the elementary step CH$_{2}$C(O)CHCHCHCH* + * → CHCHCHCHC(CH)O* + H* on Ir(211) was studied in r2SCAN+rVV10//rev-vdW-DF2 (remark: the same calculation in rev-vdW-DF2 missed its lab check), where its activation barrier from the adsorbed reactant equals 0.56 eV.

Within optB88-vdW//rev-vdW-DF2, the reaction Rh(acac)(CO)2* → Rh(CO)2* + acac* on Rh(111) precovered with 5.1 H per nm² (1.57 nm² cell, acac: acetylacetonate) (remark: the same calculation in rev-vdW-DF2 missed its lab check on clean surfaces' barriers; DFT didn't follow the whole path) is found to have an activation barrier from the adsorbed reactant of 1.08 eV, an energy of the transition state relative to the gas-phase reactant of -2.14 eV and an energy of the transition state less that on the clean surface, both relative to the gas of 0.15 eV.

Within RPBE//rev-vdW-DF2, dissociation of adsorbed CHNH$_{2}$ into CHNH* and H* on Si-terminated C54 TiSi$_{2}$(111) is found to have an activation barrier from the adsorbed reactant of 1.12 eV.

Within rev-vdW-DF2, the elementary step Ru(CH$_{3}$)* + * → Ru(CH$_{2}$)* + H* on Ru(0001) (remark: this method missed its lab check) is found to have an activation barrier from the adsorbed reactant of 0.52 eV.

the reaction Al(N(CH3)2)(CH3)* → Al(CH3)* + N(CH3)2* on Mo(110) was studied in r2SCAN+rVV10//rev-vdW-DF2 (remark: the same calculation in rev-vdW-DF2 missed its lab check), where its activation barrier from the adsorbed reactant equals 0.32 eV.

Within optB88-vdW//rev-vdW-DF2, the reaction Ni(CH$_{3}$N(CH$_{3}$)CHCH(CH$_{3}$)O)* → Ni* + CH$_{3}$N(CH$_{3}$)CHCH(CH$_{3}$)O* on Ni/Si-terminated NiSi(111) (remark: the same calculation in rev-vdW-DF2 missed its lab check) is found to have an activation barrier from the adsorbed reactant of 0.75 eV.

the reaction Si2* → 2 Si* on Si-terminated tetragonal MoSi2(112) was studied in r2SCAN+rVV10//rev-vdW-DF2 (remark: the same calculation in rev-vdW-DF2 missed its lab check; the surface itself rearranges; the saddle has no imaginary mode on a rigid slab), where its activation barrier from the adsorbed reactant equals 0.33 eV.

Within rev-vdW-DF2, the reaction Al(CH2CHCH2)(N(CH3)2)2* → Al(CH2CHCH2)(N(CH3)2)* + N(CH3)2* on Al/Ir-terminated IrAl(110) (remark: this method missed its lab check) is found to have an activation barrier from the adsorbed reactant of 0.97 eV and an energy of the transition state relative to the gas-phase reactant of -2.62 eV.

the bond scission of adsorbed CH$_{3}$C(C)C(CH$_{2}$)CH$_{2}$ that gives CH$_{2}$CCH$_{2}$* and CH$_{3}$CC* on the Al-terminated (100) surface of RuAl was studied in RPBE//rev-vdW-DF2, where its activation barrier from the adsorbed reactant equals 1.46 eV.

Within rev-vdW-DF2, the reaction Co(iPr-amd)2* → Co(CH3CH(CH2)NC(CH3)NCH(CH3)CH3)(iPr-amd)* + H* on Co/Si-terminated CoSi(100) (iPr-amd: N,N'-diisopropylacetamidinate) (remark: this method missed its lab check; close to its periodic image, so may depend on the cell's size; the barrier may be too low, as DFT didn't follow the whole path) is found to have an activation barrier from the adsorbed reactant of 0.52 eV.

AlI* → Al* + I* on Cu(111) was studied in r2SCAN+rVV10//rev-vdW-DF2 (remark: the same calculation in rev-vdW-DF2 missed its lab check; an earlier saddle may be higher), where its activation barrier from the adsorbed reactant equals 0.26 eV and its energy of the transition state relative to the gas-phase reactant equals -2.46 eV.

the reaction iPr-dad* → 2 CH3CH(CH3)NCH* on Ni(111) (iPr-dad: 1,4-diisopropyl-1,4-diazabutadiene) was studied in r2SCAN+rVV10//rev-vdW-DF2 (remark: the same calculation in rev-vdW-DF2 missed its lab check), where its activation barrier from the adsorbed reactant equals 0.59 eV and its energy of the transition state relative to the gas-phase reactant equals -2.61 eV.